Simulation summary

Q: What does PBE+D3(BJ) give for a sheet of 4Hc-TaSe2 (P63mc) (4 layers)?
A: The cleavage energy is 0.60 J/m2.

Q: What does LDA give for the (11-20) surface plane of Y2C electride (slab thickness = 5.4 Å)?
A: The density of states within about 0.2 eV of the Fermi level is 1.211 states/eV per atom.

Task: estimate the mBJ result for a vanadium dopant on a Si site (next to 2 Si and 2 Sn) in orthorhombic ordered Si0.5Ge0.25Sn0.25 (Pmm2, no. 25) (-2.4% biaxial strain in the (001) plane ({001} in the parent tetragonal cell), 1/16 doping).
Answer: net spin moment of the cell 1 μB and largest spin moment on one atom 0.987 μB

Task: estimate the PET-MAD-S 1.6 (machine-learned potential) result for cubic ordered Cd0.25Hg0.75Te (P-43m, no. 215).
Answer: shear modulus (Hill average) 8.99 GPa, Young's modulus (Hill average) 25.02 GPa, energy of mixing from HgTe and CdTe in the F-43m structure 0.323 meV/atom, Poisson's ratio (Hill average) 0.391, longitudinal speed of sound in a polycrystal 2.651 km/s and transverse speed of sound in a polycrystal 1.120 km/s